Within SevenNet-0 (machine-learned potential), FeISb in Pmn21, orthorhombic (remark: doubtful: it relaxed to a cell whose proportions differ from the given one's by over 8%) is found to have a lowest ω_opt(Γ) (< 0 if imaginary) of 72.33 1/cm.

Within PBEsol, ZrTi2 in P6/mmm is found to have a lowest ω_opt(Γ) (< 0 if imaginary) of 99.41 1/cm.

WMoS2Se2 in Pm (-1.5% biaxial strain in the (001) plane) was studied in SevenNet-l3i5+D3(BJ) (machine-learned potential), where its lowest ω_opt(Γ) (< 0 if imaginary) equals 104.2 1/cm.

O6PbSbTa in F-43m, cubic was studied in PBEsol, where its lowest ω_opt(Γ) (< 0 if imaginary) equals -78.29 1/cm, its orientationally averaged electronic relative permittivity εr,∞ equals 5.451, its isotropically averaged refractive index n(λ → ∞) equals 2.335 and its birefringence (ne − no) equals 0.000.

zinc-blende ZnS in F-43m (+3.6% shear strain between [001] and [110]) was studied in PBE, where its lowest ω_opt(Γ) (< 0 if imaginary) equals 255.6 1/cm, its orientationally averaged electronic relative permittivity εr,∞ equals 5.936 and its isotropically averaged refractive index n(λ → ∞) equals 2.436. Experimentally, unstrained ZnS (cubic, F-43m) has a refractive index of 2.36 (polycrystal, at 600 nm, CVD, hot isostatically pressed, multispectral grade). Experimentally, unstrained ZnS (zincblende, F-43m) has an electronic permittivity of 5.

Ga in Cmce (-1.2% biaxial strain in the (001) plane) was studied in SevenNet-0 (machine-learned potential) (remark: doubtful: it relaxed to a cell whose proportions differ from the given one's by over 8%), where its lowest ω_opt(Γ) (< 0 if imaginary) equals 57.78 1/cm.

O6PbSn2Sr in Pmm2, orthorhombic was studied in MACE-MPA-0 (machine-learned potential), where its lowest ω_opt(Γ) (< 0 if imaginary) equals 51.21 1/cm.

Within r2SCAN, Ba2O6TiZr in Fm-3m, cubic (+1.6% isotropic strain within the (110) plane) is found to have a lowest ω_opt(Γ) (< 0 if imaginary) of -96.35 1/cm, an orientationally averaged electronic relative permittivity εr,∞ of 5.146 and an isotropically averaged refractive index n(λ → ∞) of 2.268.

N8PbSi5 in R-3m, rhombohedral was studied in GFN1-xTB (tight binding), where its lowest ω_opt(Γ) (< 0 if imaginary) equals 136.7 1/cm.

Al3As2P in P3m1, trigonal was studied in revPBE, where its lowest ω_opt(Γ) (< 0 if imaginary) equals 70.62 1/cm.

Within ADP (force field), hcp Nb in P63/mmc (remark: doubtful: it relaxed to a cell whose proportions differ from the given one's by over 8%) is found to have a lowest ω_opt(Γ) (< 0 if imaginary) of 16.50 1/cm.

Within r2SCAN, Ge7Pb in Pmm2, orthorhombic is found to have a lowest ω_opt(Γ) (< 0 if imaginary) of 42.95 1/cm.

CdSeSnTe in C2, monoclinic was studied in PBE, where its lowest ω_opt(Γ) (< 0 if imaginary) equals 33.00 1/cm.

ordered Ge0.5Si0.5O2 in Cmmm, orthorhombic (+2% axial strain along [001] at fixed cross-section) was studied in PET-OMat-S (machine-learned potential), where its lowest ω_opt(Γ) (< 0 if imaginary) equals 164.7 1/cm.

Within MACE-MPA-0 (machine-learned potential), TaWRe in Amm2 is found to have a lowest ω_opt(Γ) (< 0 if imaginary) of 85.97 1/cm.

Within PBE, cobalt(II) selenide in P63/mmc, hexagonal is found to have a lowest ω_opt(Γ) (< 0 if imaginary) of 94.32 1/cm.

HfO8Sn2Ti in C2/m, monoclinic was studied in PBEsol, where its lowest ω_opt(Γ) (< 0 if imaginary) equals 95.04 1/cm, its orientationally averaged electronic relative permittivity εr,∞ equals 5.128 and its isotropically averaged refractive index n(λ → ∞) equals 2.265.

Within PBEsol, MoN2Ti in P4/mmm, tetragonal is found to have a lowest ω_opt(Γ) (< 0 if imaginary) of -226.9 1/cm.

Within SevenNet-l3i5 (machine-learned potential), zinc tin nitride in P21/c, monoclinic is found to have a lowest ω_opt(Γ) (< 0 if imaginary) of 74.43 1/cm.

ordered Hf0.5Zr0.5O2 in P-4m2, tetragonal (uniaxially strained by +1.6% along [110]) was studied in PBE (remark: doubtful), where its lowest ω_opt(Γ) (< 0 if imaginary) equals 14.95 1/cm.

ordered LuAs0.75P0.25 in Pm-3m, cubic was studied in PET-MAD-S 1.6 (machine-learned potential), where its lowest ω_opt(Γ) (< 0 if imaginary) equals 84.00 1/cm.

Within PW91, D03-ordered triiron aluminide is found to have a lowest ω_opt(Γ) (< 0 if imaginary) of 205.2 1/cm.

LiSi2 in P-3m1 was studied in WC, where its lowest ω_opt(Γ) (< 0 if imaginary) equals 204.6 1/cm.

TaW2 in Fmmm, orthorhombic (+1.5% isotropic strain within the (001) plane) was studied in PBE, where its lowest ω_opt(Γ) (< 0 if imaginary) equals 119.5 1/cm.

Within PET-OMAD-S (machine-learned potential), BiGeInTe4 in P2, monoclinic is found to have a lowest ω_opt(Γ) (< 0 if imaginary) of 31.02 1/cm.

Within PET-OMAD-S (machine-learned potential), Ag6IrRh in P-6m2, hexagonal is found to have a lowest ω_opt(Γ) (< 0 if imaginary) of 80.21 1/cm.

Within rev-vdW-DF2, Pd3Ta in Pm-3m, cubic is found to have a lowest ω_opt(Γ) (< 0 if imaginary) of 105.6 1/cm.

Within PBE, GaAlAsSb in R3m (-1% biaxial strain in the (0001) plane) is found to have a lowest ω_opt(Γ) (< 0 if imaginary) of 51.20 1/cm.

Within r2SCAN, CuSScTe in Pmm2, orthorhombic (-3% axial strain along [001] at fixed cross-section) is found to have a lowest ω_opt(Γ) (< 0 if imaginary) of 75.48 1/cm.

ordered Hf0.5Zr0.5C in P4/mmm, tetragonal was studied in r2SCAN, where its lowest ω_opt(Γ) (< 0 if imaginary) equals 179.1 1/cm.

Within PET-MAD-S 1.6 (machine-learned potential), Al3B2N6Sc in P3m1, trigonal is found to have a lowest ω_opt(Γ) (< 0 if imaginary) of -74.49 1/cm.

Within r²SCAN+SOC, a two-dimensional crystal of ordered W0.5Mo0.5Te2 is found to have a lowest ω_opt(Γ) (< 0 if imaginary) of 73.98 1/cm.